First-principles data

## cubic Ag5 Mg1 (F-43m)
MACE-MPA-0 (machine-learned potential) results
G_Hill: 23.39 GPa
Young's modulus (Voigt–Reuss–Hill average): 63.05 GPa
stiffness matrix element C11: 90.08 GPa
stiffness matrix element C12: 58.43 GPa
stiffness matrix element C44: 30.39 GPa
polycrystalline Poisson's ratio ν (Hill average): 0.348

## monoclinic Li1 Na3 O4 Sr2 (Cm)
DFT-r2SCAN results
G_Hill: 40.83 GPa
Young's modulus (Voigt–Reuss–Hill average): 101.5 GPa
frequency of the highest optical mode at Γ in the computed cell: 476.1 cm-1
mixing energy relative to Na2SrO2 and Li2SrO2 in the P-3m1 structure: 23.19 meV/atom
polycrystalline Poisson's ratio ν (Hill average): 0.242
longitudinal acoustic velocity (polycrystalline average): 5.776 km/s

## orthorhombic Ag1 Au3 Ca4 P4 (Imm2)
PET-MAD-S 1.6 (machine-learned potential) results
G_Hill: 37.41 GPa
Young's modulus (Voigt–Reuss–Hill average): 95.06 GPa
frequency of the highest optical mode at Γ in the computed cell: 311.0 cm-1
mixing energy relative to CaAuP and CaAgP in the P63/mmc structure: 2.648 meV/atom
polycrystalline Poisson's ratio ν (Hill average): 0.271
longitudinal acoustic velocity (polycrystalline average): 4.273 km/s

## hexagonal Ga1 Ni1 Ta1 (P-6m2)
MACE-MPA-0 (machine-learned potential) results
G_Hill: 78.75 GPa
Young's modulus (Voigt–Reuss–Hill average): 208.3 GPa
stiffness matrix element C11: 319.1 GPa
stiffness matrix element C12: 152.5 GPa
stiffness matrix element C13: 147.2 GPa
stiffness matrix element C33: 244.7 GPa

## rhombohedral F6 Rh1 Sr1 (R-3)
DFT-HSE06 results
remark: doubtful: it relaxed to a cell whose proportions differ from the given one's by over 8%
G_Hill: 8.78 GPa
Young's modulus (Voigt–Reuss–Hill average): 17.45 GPa
stiffness matrix element C11: 15.26 GPa
stiffness matrix element C12: -6.58 GPa
stiffness matrix element C13: 5.41 GPa
stiffness matrix element C33: 25.76 GPa

## LiCuSc2S4 (I-42m)
DFT (LDA) results
G_Hill: 11.67 GPa
Young's modulus (Voigt–Reuss–Hill average): 32.89 GPa
stiffness matrix element C11: 73.81 GPa
stiffness matrix element C12: 59.75 GPa
stiffness matrix element C13: 53.97 GPa

## tetragonal Ba1 Sn1 Sr1 (P4/nmm)
PET-OMat-S (machine-learned potential) results
G_Hill: 12.15 GPa
Young's modulus (Voigt–Reuss–Hill average): 30.40 GPa
stiffness matrix element C11: 38.59 GPa
stiffness matrix element C12: 5.40 GPa
stiffness matrix element C13: 13.78 GPa
stiffness matrix element C33: 41.91 GPa

## trigonal Cu3 Y2 Zr1 (P-3m1)
PET-OMat-S (machine-learned potential) results
G_Hill: 29.56 GPa
Young's modulus (Voigt–Reuss–Hill average): 78.98 GPa
stiffness matrix element C11: 126.8 GPa
stiffness matrix element C12: 59.97 GPa
stiffness matrix element C13: 58.64 GPa
stiffness matrix element C33: 115.1 GPa

## Rb2MgCdF6 (Fm-3m)
DFT-PBEsol results
G_Hill: 33.17 GPa
Young's modulus (Voigt–Reuss–Hill average): 85.34 GPa
stiffness matrix element C11: 121.9 GPa
stiffness matrix element C12: 39.03 GPa
stiffness matrix element C44: 28.58 GPa

## cubic Cl6 Rb2 Ta1 (Fm-3m)
MACE-MPA-0 (machine-learned potential) results
G_Hill: 7.39 GPa
Young's modulus (Voigt–Reuss–Hill average): 18.73 GPa
stiffness matrix element C11: 21.09 GPa
stiffness matrix element C12: 9.57 GPa
stiffness matrix element C44: 8.73 GPa
polycrystalline Poisson's ratio ν (Hill average): 0.267

## monoclinic Hg2 S1 Se1 Te1 Zn1 (P21)
PET-MAD-S 1.6 (machine-learned potential) results
G_Hill: 17.74 GPa
Young's modulus (Voigt–Reuss–Hill average): 47.60 GPa
polycrystalline Poisson's ratio ν (Hill average): 0.342
longitudinal acoustic velocity (polycrystalline average): 3.234 km/s
shear sound speed (polycrystalline): 1.586 km/s
Debye characteristic temperature from elastic data: 175.3 K

## tetragonal Al2 Ca1 Te4 (I422)
PET-OMAD-S (machine-learned potential) results
G_Hill: 15.75 GPa
Young's modulus (Voigt–Reuss–Hill average): 39.94 GPa
stiffness matrix element C11: 36.51 GPa
stiffness matrix element C12: 25.01 GPa
stiffness matrix element C13: 15.51 GPa
stiffness matrix element C33: 80.95 GPa